DFT results

With PBEsol, we obtain for a Ca substitutional in hcp Co (1 in 36) a density of states within about 0.4 eV of the Fermi level of 1.001 states/eV per atom, a spin polarisation near the Fermi level of -49.87 %, a net spin moment of the cell of 54.87 μB and a largest spin moment on one atom of 1.682 μB.
Calculations on I substituting for Te (site 3 of 3) in Au2GaTe3 (Cc) (1 in 18) with HSE06 yield a density of states within about 0.4 eV of the Fermi level of 0.311 states/eV per atom.